Compound, Symmetry, Case, Method, Remark, Formation enthalpy [eV per atom]
MgZnTe2, Pmn21, -, PW91, -, -0.63
ilmenite magnesium metastannate, -, -, SevenNet-l3i5 (machine-learned potential), -, -2.08
ScY₃O₆, "R3, rhombohedral", -, PW91, doubtful: it includes the strain energy of another functional's geometry, -3.64
MoPI, "P6₃mc, hexagonal", "two-dimensional crystal, 1 layer", LDA, doubtful: it includes the strain energy of another functional's geometry, -0.02
WNbS₄, "C2/m, monoclinic", -, PBE+D3(BJ), -, -1.05
VNbTa₂Ti₂C₆, "Amm2, orthorhombic", -, r2SCAN+rVV10, doubtful: it includes the strain energy of another functional's geometry, -0.82
VTaNbC3, Imm2, -, PET-MAD-S 1.6 (machine-learned potential), -, -0.66
Ga2Al3P2As3, Imm2, -, PBE+D3, doubtful: it includes the strain energy of another functional's geometry, -0.48